Simulation summary

gas-phase dissociative electron attachment e⁻ + Si(OEt)2 → Si(OEt)⁻ + OEt; r²SCAN-D4//ωB97X-D3(BJ) (remark: not checked against measurements; a structure keeps a stray imaginary mode); reaction threshold energy from thermochemistry at 0 K: 3.87 eV
cubic SiC (3C, F-43m) doped with 7.6×10²⁰ cm⁻³ P (1.56% of the C sites), periodic dopants in the neutral charge state, lattice vectors of the r2SCAN-relaxed undoped host, spin-orbit effects omitted; r2SCAN (remark: not checked against measurements); impurity potential seen by electrons 0.00 eV from E_C at a crystal momentum transfer of 1.44 Å⁻¹ (rms matrix element × V_cell): 75 eV Å³
pair of neutral Si and Sn atoms in vacuum, lowest state found, φ defined by V(r) = (Z_1Z_2e²/4πε_0r)φ(r); scalar-relativistic r²SCAN (remark: not checked against measurements); screening function at r = 1.3 Å: 0.00397; screening function at r = 1.4 Å: 0.00280; screening function at r = 1.5 Å: 0.00191; screening function at r = 1.6 Å: 0.00122; screening function at r = 1.8 Å: 0.000317; screening function at r = 2 Å: -0.000216
amorphous TiO2 with 4.1 OH/nm², bis(cyclopentadienyl)ruthenium adsorbed, lateral cell area: 1.46 nm²; r²SCAN+rVV10 (remark: one patch of a glass that a learned potential made); dipole moment change per cell upon adsorption (positive end outward = positive): 0.29 e Å; zero-point energy (ZPE) contribution to the adsorption energy: 0.04 eV; entropy of adsorption in the harmonic approximation at 250 °C and 1 bar: -161 J/(mol K)
Hf(NMe2)4 adsorbed on Si0.5Ge0.5(100)-(2×1), with one Cl on each dimer atom, coverage 0.82 per nm², intact; RPBE-D3//r²SCAN+rVV10 (remark: not checked against measurements; one random arrangement of the alloy; at best metastable, as a reacted form is lower in r2SCAN+rVV10); electronic adsorption energy ΔE_ads, exothermic negative: -0.19 eV
an O vacancy near the interface of monoclinic HfO2(001) on amorphous SiO2, 3.4 Å into the monoclinic HfO2 from interface 1, at a site bonded to 3 Hf; HSE06 (remark: one site in one model); net spin moment, q = +1: 1 μ_B; shortest distance between Hf atoms on opposite sides of the vacancy, charge state +1: 3.47 Å; largest local magnetic moment by Hirshfeld analysis, on Hf, charge state +1: 0.27 μ_B
the gas-phase dissociative electron attachment e⁻ + MgF2 → MgF⁻ + F; r²SCAN-D4//ωB97X-D3(BJ) (remark: not checked against measurements); reaction threshold energy from thermochemistry at 0 K: 4.64 eV
pseudomorphic Ni/Rh(110); RPBE (remark: the same calculation in r2SCAN+rVV10 missed its lab check on wetting); wetting energy per atom for monolayer 1 (relative to unstrained bulk metal, negative if wetting is favorable): -0.08 eV; energy cost per atom of growing monolayer 2 from strain-free bulk metal: 0.19 eV; change in surface energy on adding the first monolayer, relative to the bulk metal: -0.12 J/m^2; adsorption energy per atom of the first monolayer, free-atom reference (positive = exothermic): 4.21 eV; energy per atom to bury the first monolayer beneath the top substrate layer: 0.22 eV
pair of neutral H and Br atoms in vacuum, lowest state found, referenced to the free atoms; scalar-relativistic MP2 (remark: not checked against measurements); V(r = 0.25 Å): 447.4 eV; V(r = 0.3 Å): 294.9 eV; V(r = 0.35 Å): 205.3 eV; V(r = 0.4 Å): 148.8 eV; V(r = 0.45 Å): 110.7 eV; V(r = 0.5 Å): 83.43 eV
gas-phase ion-pair formation e⁻ + EtCHO → CH3CH2CO⁺ + H⁻ + e⁻, parent molecule: propanal; B2GP-PLYP-D3(BJ)//ωB97X-D3(BJ) (remark: not checked against measurements); reaction threshold energy from thermochemistry at 0 K: 9.90 eV
CO2 adsorbed on Ni/Si-terminated NiSi(010) (axes b < a < c); optB88-vdW//rev-vdW-DF2 (remark: the same calculation in rev-vdW-DF2 missed its lab check); adsorbate binding energy (negative = attractive): -1.06 eV; ΔE_f (vs. H2O(g), CH4(g), H2(g)): 0.81 eV
aqueous-phase Si–Si bond scission by water (aided by HF) in the Si(SiH3)F2-SiH3 cluster model of Si, associative pathway, 3 additional explicit waters, etchant concentration 1 mol/L; ωB97M-V/SMD//B3LYP-D4 (remark: this method missed its lab check); Gibbs free energy barrier at 25 °C (largest rise from the reactants or any preceding minimum): 95.5 kJ mol⁻¹; log₁₀(k_TST/s⁻¹) per bond (25 °C, [etchant] = 1 M): -3.9; log_10 of the second-order transition-state theory rate constant per bond in M⁻¹ s⁻¹ (25 °C, dilute limit): -3.9
m-HfO2, ruthenium at the hafnium position, charge -1, spin 1/2, about C1 symmetry, nucleus: Hf with 7 O at 2.04 to 2.25 Å, 3.32 Å from the atom with the most spin; HSE06; net spin within the atom's Voronoi cell: 0.001 electrons; d-projected spin magnetization within the atom's PAW sphere: 0.001 electrons
interstitial H in non-crystalline In-Ga oxide of metal ratio In:Ga = 1:2, charge -1, H bonded to an O whose neighbours are Ga at 1.91 Å, In at 2.25 Å, In at 2.61 Å, next O at 1.87 Å from the H; r2SCAN (remark: a learned potential made the glass; this method's wavenumbers just missed their lab check); harmonic O-H stretching frequency: 3338 cm-1; bond length d(O-H): 0.986 Å; net atomic charge of H from Bader analysis: 0.62 e
thermal ALD of NiSi2 on Si-terminated NiSi2(111) from Ni(tmeda)Cl2, then SiH3CH3, doses: 10 Pa for 2 s then 100 Pa for 10 s, with 5 s purges, tmeda: tetramethylethylenediamine; a mean-field microkinetic model on optB88-vdW//rev-vdW-DF2 (worse than guessing on published processes) (remark: this model missed its lab check; growth from the precursor alone may be false; the model has no sink for the precursor's carbon, so any that stays limits growth; some by-products' volatility is assumed; saturation is unsure, as dense layers rebuild the surface; no growth of NiSi2, with solid C favoured; that may be false, as this functional puts deposition too far uphill; not yet steady; deposition starts late, within 200 more cycles); net Ni gain per ALD cycle at a substrate temperature of 200 °C: 0.054 atoms/nm²; net Si gain per ALD cycle at a substrate temperature of 200 °C: 0.017 atoms/nm²
amorphous SiO2 with 4.1 OH/nm², band of the Si-O stretch of OH bonded to Si (mixed with the motion of the slab's own bonds; the lower in wavenumber of 2 such; one mode per cell) at the reacting site before the step O-H* + O-Hf(C5H5)(NMe2)2* → (O)2Hf(C5H5)(NMe2)* + HNMe2 (earlier: HfCp(NMe2)3 binds at O-H and loses NMe2 as HNMe2), lateral cell size 1.5 nm²; r²SCAN+rVV10 (remark: one small patch, and a learned potential made the glass); mean length of the bonds involved in the stretch: 1.633 Å; bond-parallel Cartesian force constant k_∥ between the two bonded atoms: 25.1 eV/Å²; fraction of the band's vibrational character from the assigned motion: 62 %
pristine (001) facet of C54-type TiSi2, Cl atom (bonded to Zr, and to Ti of the surface; Cl-Zr 2.51 Å, Cl-surface Ti 2.45 Å; one of 2 alike) of intact adsorbed ZrCl4, adsorption density 0.64 nm⁻²; r²SCAN ΔSCF on r²SCAN+rVV10 geometries (remark: not checked against measurements; the thin slab distorts; the surface is metastable, as it has a lower form; partly dissociated, with a bond stretched by over 18%); Cl 2p3/2 binding energy shift relative to Cl bonded to Zr in gas-phase ZrCl4 (work function of the adsorbate-free surface added): -3.03 eV; Cl 2p3/2 XPS shift due to initial-state effects, relative to Zr-bound Cl in ZrCl4 vapor, after adding the work function of the surface without adsorbate: -0.76 eV; final-state relaxation contribution to the Cl 2p3/2 chemical shift from chlorine bonded to zirconium in the free ZrCl4 molecule, vacuum-referenced by adding the adsorbate-free surface's work function: -2.27 eV
gaseous Pd(OH), name: hydroxopalladium; ωB97M-V//ωB97X-D3(BJ) (remark: not checked against measurements); ionisation energy (vertical): 9.02 eV; adiabatic ionisation potential (AIP): 8.95 eV; electron affinity at the fixed neutral geometry: 1.12 eV; AEA: 1.18 eV; first VDE of the corresponding monoanion: 1.22 eV
the aqueous equilibrium [RuF(H2O)5]²⁺ + F⁻ ⇌ [RuF2(H2O)4]⁺ + H2O; ωB97M-V/SMD//B3LYP-D4 with 12 explicit outer waters (remark: this method missed its lab check; the method's mean absolute error on like measurements is 1.8 log units); log K for binding at 25 °C: 1.7; standard molar Gibbs energy of reaction at 25 °C: -9.5 kJ mol⁻¹
gaseous OsOF2, name: difluorooxoosmium; CCSD(T)//ωB97X-D3(BJ) (remark: not checked against measurements); ionisation energy (vertical): 10.04 eV; adiabatic ionisation potential (AIP): 9.90 eV; electron affinity at the fixed neutral geometry: 1.57 eV; AEA: 2.32 eV; first VDE of the corresponding monoanion: 3.00 eV
monoclinic ZrO2 in P2_1/c, oxygen-vacancy-assisted migration of oxygen-site fluorine, path: the lowest for long-range travel within one plane, charge +3; HSE06 (remark: the pair may not be bound; a rival form or path lies close; not checked against measurements); lowest principal component of the activation elastic dipole tensor, transition state minus the orientation average of the ground state (positive if the crystal expands): -8.1 eV; intermediate principal value of the saddle-point elastic dipole tensor relative to the orientation-averaged ground state (positive = expansive): -1.6 eV; highest principal value of the activation elastic dipole tensor (saddle point minus orientation-averaged ground state, positive for expansion): 2.8 eV
amorphous GaZnO_x (Ga/Zn = 1/2), O atom (bonded to 1 Ga and 3 Zn at 1.87 to 2.18 Å), defect-free, melt-quenched sample 1; r²SCAN with semicore states (remark: such values missed their lab check; a learned potential made the glass); ¹⁷O quadrupole coupling constant (C_Q): 1.64 MHz
model native oxide of W: a-WO3, 4.1 OH nm⁻², reaction [C4H9S]* + MoO2Cl2 → Cl* + [C4H9S]MoO2Cl at a full inhibitor layer of butanethiol (bound by BuSH + OH* → C4H9S* + H2O; 4.1 per nm²), less one molecule per cell,, lateral cell area: 1.46 nm²; ωB97M-V//r²SCAN+rVV10 (remark: not checked against measurements; in the adsorbed product the ligand only bridges to the surface; one patch of a glass that a learned potential made; other bonds change too); E(adsorbed products) − E(separated reactants): -0.38 eV
bare Rh(111) surface, surface Rh atom (bonded to 9 Rh, and to N of the adsorbate; 0.2 Å above the adsorbate-free surface's top heavy atom) beside intact adsorbed NMe3, adsorption density 1.01 nm⁻²; r²SCAN ΔSCF on r²SCAN+rVV10 geometries (remark: its lab check passed, but had no case like this); Rh 3d5/2 core-level binding energy relative to E_F (calibrated against one experimental peak): 307.11 eV; ΔBE(Rh 3d5/2) vs. the substrate peak: -0.11 eV; initial-state contribution to the Rh 3d5/2 core-level shift relative to the substrate peak: -0.26 eV; final-state contribution to the Rh 3d5/2 core-level shift relative to the substrate peak: 0.15 eV